At the B2GP-PLYP-D3(BJ)//ωB97X-D3(BJ) level, the gas-phase dissociative ionization e⁻ + Co(MeCp)H → Co(MeCp) + H⁺ + 2 e⁻ (remark: not checked against measurements) shows a thermochemical threshold energy at 0 K of 16.24 eV.
At the PBE0-D3(BJ)//ωB97X-D3(BJ) level, the gas-phase dissociative ionization e⁻ + Ir(Me-amd) → Ir⁺ + Me-amd + 2 e⁻ (Me-amd: N,N'-dimethylacetamidinato) (remark: not checked against measurements; includes a large, rough spin-orbit shift; a ground state's spin is unsure) shows a thermochemical threshold energy at 0 K of 11.78 eV.
At the ωB97M-V//ωB97X-D3(BJ) level, the gas-phase dissociative ionization e⁻ + Si(OH)(OtBu)3 → Si(OtBu)3⁺ + OH + 2 e⁻ (remark: not checked against measurements) shows a thermochemical threshold energy at 0 K of 11.22 eV.
According to PBE0-D3(BJ)//ωB97X-D3(BJ), the gas-phase electron-impact dissociative ionization Co(SiH3)(CO) + e⁻ → SiH3⁺ + Co(CO) + 2e⁻ (remark: not checked against measurements) has a thermochemical threshold energy at 0 K of 10.96 eV.
According to ωB97M-V//ωB97X-D3(BJ), the gas-phase ion-pair formation e⁻ + nPrSH → CH2CH2SH⁺ (rearranged) + CH3⁻ + e⁻ (parent molecule: 1-propanethiol) (remark: not checked against measurements) has a thermochemical threshold energy at 0 K of 10.35 eV.
At the B2GP-PLYP-D3(BJ)//ωB97X-D3(BJ) level, the gas-phase dissociative electron attachment e⁻ + HfCpF2 → HfF2⁻ + Cp (remark: not checked against measurements) shows a thermochemical threshold energy at 0 K of 3.61 eV.
According to PBE0-D3(BJ)//ωB97X-D3(BJ), the gas-phase ion-pair formation e⁻ + TiCpBr3 → TiBr3⁻ + Cp⁺ + e⁻ (remark: not checked against measurements) has a thermochemical threshold energy at 0 K of 9.13 eV.
At the B2GP-PLYP-D3(BJ)//ωB97X-D3(BJ) level, dissociative electron ionisation of an isolated La(SiH3)Cl2 molecule into La(SiH3)Cl⁺, atomic chlorine and 2 outgoing electrons (remark: not checked against measurements) shows a thermochemical threshold energy at 0 K of 10.99 eV.
According to B2GP-PLYP-D3(BJ)//ωB97X-D3(BJ), the gas-phase ion-pair formation e⁻ + SiHEt2 → SiEt2⁺ + H⁻ + e⁻ (remark: not checked against measurements) has a thermochemical threshold energy at 0 K of 9.75 eV.
According to B2GP-PLYP-D3(BJ)//ωB97X-D3(BJ), the gas-phase dissociative ionization e⁻ + SnH3(NEt2) → SnH2(NEt2)⁺ + H + 2 e⁻ (remark: not checked against measurements) has a thermochemical threshold energy at 0 K of 9.32 eV.
At the CCSD(T)//ωB97X-D3(BJ) level, the loss of O⁻ from SOF3 on gas-phase electron attachment to leave neutral SF3 (remark: not checked against measurements) shows a thermochemical threshold energy at 0 K of 2.60 eV.
At the CCSD(T)//ωB97X-D3(BJ) level, the loss of Cl⁻ from BiCl2 on gas-phase electron attachment to leave neutral BiCl (remark: not checked against measurements) shows a thermochemical threshold energy at 0 K of -0.87 eV.
According to CCSD(T)//ωB97X-D3(BJ), dissociative electron ionisation of an isolated IrF3Cl molecule into IrF2Cl⁺, atomic fluorine and 2 outgoing electrons (remark: not checked against measurements; a ground state's spin is unsure) has a thermochemical threshold energy at 0 K of 13.86 eV.
At the r²SCAN-D4//ωB97X-D3(BJ) level, the gas-phase dissociative ionization e⁻ + CoI(CO) → CoI⁺ + CO + 2 e⁻ (remark: not checked against measurements; an electronic state is unsure) shows a thermochemical threshold energy at 0 K of 10.37 eV.
According to CCSD(T)//ωB97X-D3(BJ), the gas-phase dissociative ionization e⁻ + HfCl2(OH) → HfCl2 + OH⁺ + 2 e⁻ (remark: not checked against measurements; spin-contaminated) has a thermochemical threshold energy at 0 K of 18.58 eV.
According to B2GP-PLYP-D3(BJ)//ωB97X-D3(BJ), the gas-phase dissociative electron attachment e⁻ + GeMe3(O2CH) → GeMe3⁻ + O2CH (remark: not checked against measurements) has a thermochemical threshold energy at 0 K of 3.59 eV.
At the CCSD(T)//ωB97X-D3(BJ) level, the dissociative attachment process e + BBrI → I + BBr⁻ in the gas phase (remark: not checked against measurements) shows a thermochemical threshold energy at 0 K of 1.64 eV.
According to r²SCAN-D4//ωB97X-D3(BJ), the loss of Cl⁻ from HfCl(OH)2 on gas-phase electron attachment to leave neutral Hf(OH)2 (remark: not checked against measurements) has a thermochemical threshold energy at 0 K of 2.08 eV.
At the CCSD(T)//ωB97X-D3(BJ) level, dissociative electron ionisation of an isolated SnHF2 molecule into SnF2⁺, atomic hydrogen and 2 outgoing electrons (remark: not checked against measurements) shows a thermochemical threshold energy at 0 K of 11.93 eV.
According to PBE0-D3(BJ)//ωB97X-D3(BJ), the loss of H⁻ from BHBr on gas-phase electron attachment to leave neutral BBr (remark: not checked against measurements) has a thermochemical threshold energy at 0 K of 2.36 eV.
According to ωB97M-V//ωB97X-D3(BJ), dissociative electron ionisation of an isolated CoOI molecule into CoO⁺, atomic iodine and 2 outgoing electrons (remark: not checked against measurements) has a thermochemical threshold energy at 0 K of 11.33 eV.
According to ωB97M-V//ωB97X-D3(BJ), the gas-phase electron-impact dissociative ionization LuF2 + e⁻ → F⁺ + LuF + 2e⁻ (remark: not checked against measurements) has a thermochemical threshold energy at 0 K of 23.07 eV.
At the B2GP-PLYP-D3(BJ)//ωB97X-D3(BJ) level, the gas-phase ion-pair formation e⁻ + HfCp2Cl → HfCp2⁺ + Cl⁻ + e⁻ (remark: not checked against measurements) shows a thermochemical threshold energy at 0 K of 7.28 eV.
According to CCSD(T)//ωB97X-D3(BJ), the gas-phase dissociative electron attachment e⁻ + Hf(OEt) → Hf + OEt⁻ (remark: not checked against measurements; an atom's spin-orbit lowering may be too small) has a thermochemical threshold energy at 0 K of 3.68 eV.
At the CCSD(T)//ωB97X-D3(BJ) level, the loss of H⁻ from YH2(NH2) on gas-phase electron attachment to leave neutral YH(NH2) (remark: not checked against measurements) shows a thermochemical threshold energy at 0 K of 2.36 eV.
According to B2GP-PLYP-D3(BJ)//ωB97X-D3(BJ), the gas-phase ion-pair formation e⁻ + SrMe → Sr⁺ + CH3⁻ + e⁻ (remark: not checked against measurements) has a thermochemical threshold energy at 0 K of 7.06 eV.
At the PBE0-D3(BJ)//ωB97X-D3(BJ) level, the gas-phase dissociative electron attachment e⁻ + As(NMe2) → As⁻ + NMe2 (remark: not checked against measurements; a ground state's spin is unsure) shows a thermochemical threshold energy at 0 K of 1.41 eV.
According to r²SCAN-D4//ωB97X-D3(BJ), the gas-phase dissociative electron attachment e⁻ + AcOnBu → CH3CH2CH2CHOC(O)CH3⁻ + H (parent molecule: butyl acetate) (remark: not checked against measurements) has a thermochemical threshold energy at 0 K of 3.52 eV.
According to B2GP-PLYP-D3(BJ)//ωB97X-D3(BJ), the gas-phase dissociative ionization e⁻ + SiMeF → SiMe⁺ + F + 2 e⁻ (remark: not checked against measurements) has a thermochemical threshold energy at 0 K of 13.21 eV.
At the ωB97M-V//ωB97X-D3(BJ) level, the gas-phase dissociative ionization e⁻ + PdBr2 → PdBr + Br⁺ + 2 e⁻ (remark: not checked against measurements) shows a thermochemical threshold energy at 0 K of 13.28 eV.
According to B2GP-PLYP-D3(BJ)//ωB97X-D3(BJ), the gas-phase dissociative ionization e⁻ + GaMe(SiMe3) → Ga(SiMe3)⁺ + CH3 + 2 e⁻ (remark: not checked against measurements) has a thermochemical threshold energy at 0 K of 8.20 eV.
At the B2GP-PLYP-D3(BJ)//ωB97X-D3(BJ) level, the gas-phase electron-impact dissociative ionization Nb(NH2)2 + e⁻ → NH2⁺ + Nb(NH2) + 2e⁻ (remark: not checked against measurements) shows a thermochemical threshold energy at 0 K of 15.15 eV.